PBEsol run on Ca5Tm10H4O10F16 (P-3m1) finished: highest zone-centre line's slope with pressure = 27.47 cm⁻¹ per GPa, highest zone-centre line's Grüneisen parameter = 2.81, highest Raman-active line's slope with pressure = 27.47 cm⁻¹ per GPa, least Grüneisen parameter of a zone-centre line above 50 cm⁻¹ = 0.43, bulk modulus under hydrostatic pressure = 106 GPa, highest vibration at Γ, without the longitudinal shift = 1032 cm⁻¹
r2SCAN run on Y4As3Se (Pm-3m) finished: shear modulus = 58 GPa, Young's modulus = 141 GPa
Boltzmann equation in PET-MAD, on a structure that the potential relaxed and DFT didn't run on NaAgBeAl2O5 (R3m), temperature: 300 finished: share of the lattice thermal conductivity that is tunnelling between modes at 300 K by the Boltzmann equation in a learned potential = 0.89 %, share of the heat-carrying phonons' scattering that is by four-phonon collisions at 300 K by the Boltzmann equation in a learned potential = 5.2 %, free path beyond which half of the heat is carried at 300 K by the Boltzmann equation in a learned potential = 23.5 nm, lattice thermal conductivity along a at 300 K by the Boltzmann equation in a learned potential = 40.99 W/(m K), lattice thermal conductivity along b at 300 K by the Boltzmann equation in a learned potential = 40.99 W/(m K), lattice thermal conductivity along c at 300 K by the Boltzmann equation in a learned potential = 8.76 W/(m K)
r2SCAN run on Ga3Si6P3N16 (P1) finished: mean linear thermal expansion at 300 K in the full quasi-harmonic approximation by r2SCAN = 1.6 10⁻⁶/K, share of the positive part of the expansion at 300 K that modes with a negative Grüneisen parameter cancel, by r2SCAN = 6 %, lowest thermal expansion in any direction at 300 K by r2SCAN = 1.1 10⁻⁶/K, highest thermal expansion in any direction at 300 K by r2SCAN = 2.0 10⁻⁶/K
r2SCAN run on BaPbTi2O6 (I4mm), (0 0 1) face (remark: may be polar) finished: surface energy = 0.87 J/m2
Boltzmann equation in PET-MAD, on a structure that the potential relaxed and DFT didn't run on MgV2O6 (C2/m), temperature: 300 finished: mean lattice thermal conductivity at 300 K by the Boltzmann equation in a learned potential = 4.49 W/(m K), lattice thermal conductivity in its best direction at 300 K by the Boltzmann equation in a learned potential = 6.10 W/(m K), lattice thermal conductivity in its worst direction at 300 K by the Boltzmann equation in a learned potential = 3.12 W/(m K), ratio of the best direction's lattice thermal conductivity to the worst's at 300 K by the Boltzmann equation in a learned potential = 1.96, mean lattice thermal conductivity with one isotope of each element at 300 K by the Boltzmann equation in a learned potential = 4.50 W/(m K), mean width of the phonons, as a share of their frequency, at 300 K by the Boltzmann equation in a learned potential = 3.83 %
r2SCAN run on YRh(BO3)2 (R-3) finished: volume = 10.4 Å³/atom
r2SCAN+U run on zircon-type ScVO4 (I41/amd) finished: density = 3.77 g/cm³, energy above competing phases = -53 meV/atom; vs measured: density = 3600 kg/m³, or 3.6 g/cm³
r2SCAN run on NaTiPdAgBi2 (I212121) finished: density = 8.42 g/cm³, energy above competing phases = 106 meV/atom, cohesive energy = 3.12 eV/atom
r2SCAN run on SrSi2 (P-3m1) finished: density = 3.40 g/cm³, energy above competing phases = 5 meV/atom, cohesive energy = 4.13 eV/atom, states at Fermi level = 0.17 per eV per atom; vs measured: SrSi2 (phase not stated): density = 3.35 g/cm³ (cubic)
HSE06 run on CuInP4 (F222) finished: calculated band gap = 1.03 eV
B3LYP run on NaScTi15O32 (Pm) finished: volume = 12.0 Å³/atom
r2SCAN run on TlBa2O4 (I4/mmm) finished: calculated band gap = 0.00 eV
PBEsol run on HfTi2Nb3 (Cmmm), (100) surface finished: surface energy = 2.02 J/m2
r2SCAN run on Si15As11 (P2/m) finished: bulk modulus = 21 GPa
AMSET without the carriers' screening of phonons (r2SCAN's bands fitted to HSE06's, with spin-orbit coupling) run on GaGeAsTe (R3m), temperature: 300, bands: hse06, carriers: electrons, doping: 19 finished: mobility of electrons at 300 K by AMSET = 2600 cm²/(V s), mobility of electrons at 300 K by AMSET along the second-best axis = 3030 cm²/(V s), share of polar phonons in the pure crystal's scattering of electrons at 300 K = 76 %, rate at which polar phonons scatter electrons in the pure crystal at 300 K = 3.4 per ps, mobility with 10¹⁹ electrons per cm³ at 300 K by AMSET = 533 cm²/(V s), conductivity with 10¹⁹ electrons per cm³ at 300 K by AMSET = 855 S/cm
r2SCAN run on AgCuHgGeTe4 (I-4), (1 0 2) face finished: surface energy = 0.30 J/m2
r2SCAN+rVV10 run on K2HfTe2Cl (P-3m1) finished: width of the hyperbolic range of photon energy = 0.77 eV, chroma C* = 11, lightness L* = 53, redness a* = 7, yellowness b* = 9, least plasma energy over polarisations = 0.14 eV
r2SCAN run on BaCu2 (P6/mmm), (10-11) face finished: work function = 2.60 eV
r2SCAN+U+rVV10 run on CuCo4O5 (P-1) finished: calculated band gap = 1.28 eV
r2SCAN run on Ca10Sc2N7 (P-3m1) finished: bulk modulus = 47 GPa
r2SCAN run on chalcopyrite ZnSnAs2, (1 0 0) face finished: surface energy = 0.71 J/m2
r2SCANh run on Pb4La4Ti7O24 (P3) finished: volume = 12.2 Å³/atom
r2SCAN run on Sc3C4 (Immm) finished: shear modulus = 62 GPa, Young's modulus = 162 GPa